Computed values

Q: What does PBE0-D3(BJ)/SMD//B3LYP-D4 give for the aqueous reaction HOCl + Si(SiH3)4 → HCl + Si(SiH3)3(OSiH3) (undissociated molecules at 1 mol/L in pure water, no explicit solvent) (remark: checked against only a few measurements)?
A: The ΔG at 25 °C is -355.1 kJ/mol.

Task: estimate the DD-PBE0 on HSE06 geometries result for a B-on-N antisite neighboring a B-on-N antisite in h-boron nitride (at the measured lattice, charge +1, spin 1/2, about Cs symmetry, nucleus: B with 3 N at 1.40 to 1.43 Å, 3.83 Å from the atom with the most spin).
Answer: a$_{iso}$(¹¹B) -3.64 MHz, dipolar hyperfine coupling T of ¹¹B (A∥ = a$_{iso}$ + 2T) 0.63 MHz, nuclear quadrupole coupling constant of ¹¹B 3.93 MHz and net unpaired spin inside the atomic Voronoi polyhedron 0.000 electrons

Task: estimate the DFT-r2SCAN result for a freestanding (112) thin film (t = 0.66 nm) of NbP (niobium phosphide) (I4$_1$md, tetragonal) (6 atomic layers, unlike faces with the top one Nb-terminated, with 3.4 O atoms/nm² adsorbed in an ordered layer on the top face) (remark: not checked against measurements; for the clean film: magnetic here, unlike the bulk, perhaps spuriously).
Answer: energy of adsorption per oxygen atom from 1/2 O$_2$, negative when bound, neglecting zero-point vibrations -4.15 eV

Task: estimate the DFT-r2SCAN result for Y migration by the vacancy mechanism in RuAl (Pm-3m) (on Al's site, paired with a vacancy of Al) (remark: this method missed its lab check; a structure wasn't relaxed in its final electronic state; an upper bound; the vacancy wasn't relaxed in its final electronic state).
Answer: activation energy of diffusion at a fixed vacancy concentration 3.11 eV

Task: estimate the DFT-r2SCAN result for Ni_Ga at the As core of the vacancy-type Frank partial in GaAs (gallium arsenide) (F$\bar{4}$3m, cubic) (Burgers vector 1/3⟨111⟩, line along ⟨110⟩, fault plane (111), lowest core structure found, one defect per 16.0 Å of line) (remark: not checked against measurements; includes the potential of a charged line, which depends on the cell).
Answer: core-site defect level (+1/0) above bulk E$_v$ 0.13 eV and core-site defect level (0/-1) above bulk E$_v$ 0.42 eV

Task: estimate the PBEsol on HSE06 geometries result for a Cd atom occupying a Si lattice site in quartz (silica) (P3$_2$21, trigonal) (charge -1, spin 1/2, about C1 symmetry, nucleus: Si with 4 O at 1.57 to 1.64 Å, 4.13 Å from the atom with the most spin) (remark: the isotropic part lacks core polarization).
Answer: A$_{iso}$(²⁹Si) 7.18 MHz and b(²⁹Si) (A∥ = a + 2b) -0.32 MHz

Q: What does r²SCAN molecular dynamics give for the recoil ejection of SO2 from the surface of monolayer MoS$_2$ with 5.7 O per nm² added (kick along the outward normal to the group SO2 as a whole, which has 2 S-O and 1 S-Mo bonds to the surface and whose S lies 1.18 Å below the highest atom, 1.40 nm² cell at 0 K, one trajectory after a recoil of 3.316 eV, the departing fragment being the kicked atoms with any ligands that hung on them, less any that have broken away) (remark: may be off, as the trajectory didn't conserve energy well)?
A: The height gained by the departing fragment at t = 18.86 fs is 0.52 Å, the height gained by the departing fragment at t = 51.03 fs is 1.00 Å, the height gained by the departing fragment at t = 102.03 fs is 1.53 Å and the height gained by the departing fragment at t = 153.03 fs is 2.00 Å.

Q: What does harmonic transition-state theory on RPBE//rev-vdW-DF2 give for the reaction Zr(CH3O)(MeCp)2(CH3)* + H* → Zr(CH3O)(MeCp)2* + CH4* on Al-terminated D023-ZrAl3(110)?
A: The base-10 logarithm of the per-site forward rate constant in s⁻¹ at 200 °C and unit coverages is 2.4, the base-10 logarithm of the per-site forward rate constant in s⁻¹ at 300 °C and unit coverages is 4.0, the base-10 logarithm of the per-site forward rate constant in s⁻¹ at 400 °C and unit coverages is 5.2 and the 300 °C reverse rate constant per site at unit coverages, log10(k/s⁻¹) is -7.7.